DFT results

1. CoSi2(111) with Si–Co–Si trilayer termination and 8.2 I atoms nm⁻² adsorbed on the initially clean surface, 1.10 nm² supercell: r2SCAN+rVV10 (remark: from a provisional projection) mean ICOHP of the intact Si–Co back bonds before modification, for surface Si bonded to 1 I of the added atoms -2.43 eV, avg. ICOHP (Si–Co back bonds, intact), after modification, surface Si bound to 1 added I -2.37 eV